{"formula": "reduced-density amorphous InGaZnO4 (ρ = 5.53 g cm⁻³)", "case": "O atom (bonded to 1 In, 1 Ga and 2 Zn at 1.84 to 2.28 Å), defect-free, quenched sample 8", "xc": "HSE06 on r2SCAN geometries", "remark": "such values missed their lab check; a learned potential made the glass", "¹⁷O quadrupole coupling constant (C_Q) [MHz]": -2.80}